Q: What does rev-vdW-DF2 give for the reaction Ni(Me-amd)2(g) + Al(C2H5)3(g) → Ni(s) + Al(Me-amd)(C2H5)2(g) + CH3NC(CH3)NCH2(g) + C2H6(g) (Me-amd: N,N'-dimethylacetamidinate) (remark: this method missed its lab check, putting depositions too far uphill)?
A: The ΔEel for the reaction is -1.85 eV, the Gibbs free energy of reaction at 200 °C and 1 bar partial pressure of each gas is -2.51 eV, the Gibbs free energy of reaction at 300 °C and 1 bar partial pressure of each gas is -2.64 eV and the Gibbs free energy of reaction at 400 °C and 1 bar partial pressure of each gas is -2.77 eV.

Task: estimate the rev-vdW-DF2 result for SiH4 on Ni-terminated δ-Ni2Si(100) (b < a < c setting) with 13.4 Si nm⁻² preadsorbed (1.05 nm² of surface per periodic cell).
Answer: q_ads (Bader) -0.02 e, Δφ on adsorption -0.08 eV and highest harmonic vibrational frequency of the adsorbate 2180 cm⁻¹

Q: What does HSE06 on r2SCAN geometries give for a Zn atom (bonded to 4 O; 3.84 Å from the defect) at an O vacancy holding one H (charge +1; as H on metal; the missing O was bonded to 2 In and 1 Zn; nearest metals Zn at 1.8 Å, In at 2.0 Å, In at 2.3 Å, In at 3.2 Å and Zn at 3.5 Å) in amorphous InZnO_x (In/Zn = 1/2) (remark: such values missed their lab check; a learned potential made the glass)?
A: The ⁶⁷Zn quadrupole coupling constant (C_Q) is 19.2 MHz.

Q: What does RPBE//rev-vdW-DF2 give for adsorbed AlH3(N(CH3)3) on Mo(110) bearing 10.7 preadsorbed O per nm² (1.12 nm² of surface per periodic cell) (remark: the same calculation in rev-vdW-DF2 missed its lab check on clean surfaces; the layer rearranges into a higher form than its reference, and a lower one may exist; an adsorbed state may be short-lived; it may split as it lands; the layer has a lower arrangement that the search missed)?
A: The surface binding energy of the adsorbate, Eb (negative if bound) is -1.43 eV and the ΔΔE_ads vs. clean surface (positive = weaker binding) is 1.17 eV.

Q: What does binary-encounter-Bethe (BEB) theory on G0W0 levels//ωB97X-D3(BJ) give for gaseous RuH(CO)4 (name: tetracarbonylhydridoruthenium) (remark: not checked against measurements)?
A: The Maxwellian electron-impact ionization rate coefficient at Te = 2 eV is 5.2e-16 m³/s, the Maxwellian electron-impact ionization rate coefficient at Te = 3 eV is 3.6e-15 m³/s, the Maxwellian electron-impact ionization rate coefficient at Te = 5 eV is 2.1e-14 m³/s and the Maxwellian electron-impact ionization rate coefficient at Te = 10 eV is 1.1e-13 m³/s.

Task: estimate the HISS result for O interstitial near the amorphous Al2O3/amorphous InGaZn4O7 interface (0.7 Å into the amorphous Al2O3 from interface 1, bonded to 1 Al + 3 Zn at charge +1, bonded to 1 Al + 1 Ga + 1 Zn at charge -2) (remark: one site in one model; a metastable level in HSE06; not converged with the cell's size; the same calculation in HSE06 missed its lab check).
Answer: Et − Ev (-1/-2), a-InGaZn4O7 1.43 eV

Task: estimate the LAK on r2SCAN geometries result for P6_3mc InN with a substitutional S_N concentration of 4.5×10²⁰ cm⁻³ (1.39% of N sites) (periodically repeated neutral dopants, lattice constants fixed at the undoped r2SCAN values, no SOC) (remark: not checked against measurements).
Answer: v_doped/v_undoped (band velocity at the Fermi surface, supercell folding corrected) 1, unfolded spectral weight at the Fermi level 99 %, S character of the band at the Fermi surface 0.5 % and percentage contribution of the replaced atom to the undoped band at the Fermi level 0.8 %

Q: What does rev-vdW-DF2 give for an ordered monolayer of the phosphonic acid C18H39O3P (R-PO(OH)2 → RPO3H* + ½ H2, R = octadecyl) on bare CoSi2(111), ending in a Si-Co-Si trilayer (3.28 molecules/nm², 2 per cell) (remark: this kind of calculation missed its lab check)?
A: The monolayer thickness (top atom of the uncoated surface to top atom of the molecules, excluding H) is 16.5 Å.